{"compound": "C8H4ClN2OTl", "space_group": "P21/c", "system": "(012) surface plane, H termination above TlH2 and C", "method": "r2SCAN+rVV10", "surface formation energy [J/m2]": 0.20}
{"compound": "La3CoGaS7", "space_group": "P63", "system": "(11-20) surface plane, half a plane of S termination above half a plane of Co2Ga2S2, half a plane of S, La, 2 S, S, LaS, La, La, LaS, S, 2 S, La and 2 S", "method": "DFT-r2SCAN", "surface formation energy [J/m2]": 0.84}
{"compound": "Cr2ZrTaO8", "space_group": "Cmmm", "system": "(100) surface plane, 2 O termination above Cr2ZrTaO4", "method": "DFT-r2SCAN", "surface formation energy [J/m2]": 1.16}
{"compound": "ScFeSi", "space_group": "Pnma", "system": "(001) surface plane, half a plane of Si termination above half a plane of Fe, half a plane of Fe, half a plane of Si and Sc", "method": "DFT-r2SCAN", "surface formation energy [J/m2]": 2.11}